| formula | case | theory | remark | nearest-neighbor distance of the Al atom, to N [Å] | QTAIM atomic charge of Al [e] |
|---|---|---|---|---|---|
| Al substituting for N in a stack of amorphous HfO2 sandwiched between TiN(111) electrodes, with 5.2 nm⁻² of excess O | in the electrode's outer plane at interface 1, at a site bonded to 6 Ti, 8.6×10¹³ per cm² | r²SCAN | one site in one model; the defect moves or rebonds away from this site | 1.94 | 0.84 |